Simulation summary

formula; symmetry; method; remark; ΔH_f [eV per atom]
cubic Pb₃SnO; Pm3̄m; HSE06 hybrid DFT; doubtful: it includes the strain energy of another functional's geometry; -0.23